| crystal | symmetry | system | functional | electron affinity (EA) [eV] | expt. |
|---|---|---|---|---|---|
| ZrGeSSe3 | Cmc2_1 | 2D sheet, thickness of 2 layers | vdW-DF3-opt1 | 4.4 | - |
| Mg3Bi2 | R-3c | (0001) facet, film 17.2 angstroms in thickness | MS-PBEl | 4.7 | - |
| B3P2As | P3m1 | (11-20) surface, 8.1 Å film | WC | 4.9 | - |
| BeCu2I4 | I-42m | (1 0 1) facet, film 10.5 angstroms in thickness | r2SCAN+D4 | 2.3 | - |
| Al5P3As2 | - | (010) film, about 8 Å thick ({110} on the underlying cubic axes), with Sb for the outermost As | r2SCAN | 4.2 | - |
| scheelite ScVO4 | - | (0 0 1) facet, film 7.9 angstroms in thickness | r2SCAN+D3(BJ)-ATM | 5.4 | - |
| Hg2Zn2S3Se | Cm | (0 1 0) facet, film 6.0 angstroms in thickness | HSE06 | 3.8 | - |
| CsSrCl3 | P4/mbm | (100) surface, 15.5 Å film | r2SCAN+D3(BJ) | 1.7 | - |
| Ca2Ta2O7 | C2/m | (1 1 0) facet, film 5.4 angstroms in thickness | AM05 | 2.4 | - |
| Tl3SeF | P21/m | (010) surface, 6.3 Å film | PBEsol | 3.4 | - |
| HfS2Br2 | - | Te incorporated on the S sublattice (site 2 of 2) in a sheet, 1 of 12 replaced | LAK | 4.2 | - |
| ilmenite-type ZnSnO3 | R-3 | (0001) surface, 18.7 Å film | HSE06@PBE | 4.7 | - |
| monoclinic Sr2ScSbO6 | - | (0 1 0) facet, film 11.4 angstroms in thickness | r2SCAN | 3.5 | - |
| CoAsO4 | C2/m | 2D sheet, 1L nanosheet | r2SCAN+D3(BJ) | 5.7 | - |
| CoGeTe | Pbca | (001) surface, 16.5 Å film | HISS+SOC | 4.4 | - |
| AgBO2 | C2/c | (0 0 1) facet, film 5.7 angstroms in thickness | r2SCAN | 3.9 | - |
| Cd3S2Se | Fdd2 | (0 1 0) facet, film 12.5 angstroms in thickness | HSE06 | 4.2 | - |
| Ge2Sb2SeTe4 | Cm | (010) surface, 11.8 Å film | LDA | 4.1 | - |
| brookite TiO2 | Pbca | (010) surface, 4.6 Å film | r2SCAN | 4.7 | TiO2 (phase not stated): electron affinity 3.9 eV |
| Cd3Zn2S5 | - | film with its surfaces parallel to the (100) planes, thickness ≈ 8 Å, indexed as {110} in the underlying cubic cell | sX-LDA | 4.1 | - |
| YAlO3 | Pmc2_1 | (0 1 0) facet, film 11.3 angstroms in thickness | r2SCAN | 2.0 | - |
| In4NP3 | P3m1 | (11-20) surface, 10.0 Å film | HISS | 4.2 | - |
| MgZn2Te3 | I-4m2 | (100) surface, 4.4 Å film | r2SCAN+D4 | 3.0 | - |
| CaLaCuTe3 | P21/m | (010) surface, 6.4 Å film | PBEsol | 3.6 | - |
| Cs2MoOF5 | - | film with its surfaces parallel to the (100) planes, thickness ≈ 10 Å, indexed as {110} in the underlying cubic cell | vdW-DF-cx | 3.4 | - |
| Hf2Zr2SnS10 | C2/m | 2D sheet, 1L nanosheet | LDA | 5.7 | - |
| IrAsTe | P21/c | (001) surface, 12.4 Å film | HSE06 | 4.5 | - |
| BaSiF6 | R-3m | (11-20) facet, film 3.6 angstroms in thickness | LDA | 1.7 | - |
| GaAl2As3 | P63mc | (10-10) surface, 6.9 Å film | PBEsol | 4.0 | - |
| ScTlGeCl6 | P312 | (11-20) facet, film 10.0 angstroms in thickness | PBEsol | 3.7 | - |
| vacancy-ordered double perovskite Rb2PdBr6 | - | (1 1 0) facet, film 14.6 angstroms in thickness | HSE06 | 5.5 | - |
| HfZrS2Se2 | Cm | sheet, 2 layers | vdW-DF3-opt2 | 5.3 | - |